Calculated properties

AM05 predicts that blue gold (AuIn2) (+0.8% uniaxial strain parallel to [111]) has a near-Fermi-level density of states (DOS, window half-width ≈ 0.2 eV) of 0.345 states/eV per atom, an average Fermi velocity of 11.82 10⁵ m/s, an elastic strain energy of 0.233 meV/atom and an applied uniaxial stress (σ > 0 for tension) of 0.509 GPa.
PBEsol predicts that Ni3SnN (#221) (+3% biaxial strain in (111), no Poisson relaxation) has a near-Fermi-level density of states (DOS, window half-width ≈ 0.2 eV) of 0.813 states/eV per atom, an elastic strain energy of 25.26 meV/atom and an average in-plane stress (tensile positive) of 10.85 GPa.